DFT results

wurtzite BeS
functional: PET-OMat-S (machine-learned potential)
volume: 14.5 Å³ per atom

Tl3TaSe4 (thallium tantalum selenide) (space group I-43m)
functional: SOGGA11
volume: 45.4 Å³ per atom

Ga4PAs3 (space group P-43m)
functional: GFN1-xTB (tight binding)
volume: 23.6 Å³ per atom

AgAuAl2O4 (silver gold aluminum oxide) (space group P-6m2), at a pressure of 10 GPa
functional: GGA-PBEsol
volume: 10.5 Å³ per atom

GaAl2P3 (gallium aluminum phosphide) (space group P31m)
functional: GFN1-xTB (tight binding)
volume: 21.8 Å³ per atom

Bi2Ag2S3Se (space group C2)
functional: PET-MAD-S 1.6 (machine-learned potential)
volume: 23.4 Å³ per atom

Cu2GaAlSe4 (space group I-4)
functional: rMS-RPBEl
volume: 22.2 Å³ per atom

B3As2Sb (space group P3m1)
functional: DFT-LDA
volume: 14.6 Å³ per atom

ZnCu2SiSe2Te2 (space group C2)
functional: GGA-PBEsol
volume: 23.2 Å³ per atom

Co2InGe2 (cobalt indium germanide) (space group P-3m1)
functional: PET-OMat-S (machine-learned potential)
volume: 15.6 Å³ per atom

MgBaAsCl (space group P4/nmm)
functional: PET-MAD-S 1.6 (machine-learned potential)
volume: 27.8 Å³ per atom

Sr2Se3 (strontium selenide) (space group I41md)
functional: DFT-LDA
volume: 26.3 Å³ per atom

W3VCN (space group Imm2)
functional: GGA-PBEsol
volume: 11.6 Å³ per atom

Ga6PAs3Sb2 (space group P3m1)
functional: GGA-PBEsol
volume: 24.1 Å³ per atom

B2NP (space group P3m1)
functional: GGA-PBEsol
volume: 8.7 Å³ per atom

AlBSb2 (space group P-4m2)
functional: DFT-LDA
volume: 22.9 Å³ per atom